| crystal | symmetry | system | functional | remark | highest zone-center phonon frequency [cm⁻¹] |
|---|---|---|---|---|---|
| trigonal GeSi10C | P3m1, No. 156 | under biaxial strain of +1.5% in the (11-20) plane | GFN1-xTB (tight binding) | without LO-TO splitting | 634 |
| cubic LaPt4Ag | F-43m, No. 216 | - | PET-MAD-S 1.6 (machine-learned potential) | without LO-TO splitting | 218 |
| trigonal ScGeIO6 | P312, No. 149 | - | WC | doubtful: it relaxed to a cell whose proportions differ from the given one's by over 8%; without LO-TO splitting | 630 |
| tetragonal LiKSO4 | I-4, No. 82 | - | DFT (r2SCAN) | without LO-TO splitting | 1126 |
| cubic Ti6PdPt | Pm-3, No. 200 | under biaxial strain of +0.75% in the (110) plane | DFT (r2SCAN) | without LO-TO splitting | 297 |
| CoSnCl5F | P1 | - | DFT-PBEsol | without LO-TO splitting | 385 |
| cubic VGe | P2_13, No. 198 | - | hybrid DFT (HSE06) | without LO-TO splitting | 344 |
| hexagonal Ba2LiAuAs2 | P-6m2, No. 187 | under biaxial strain of -1% in the (10-10) plane | DFT (r2SCAN) | without LO-TO splitting | 352 |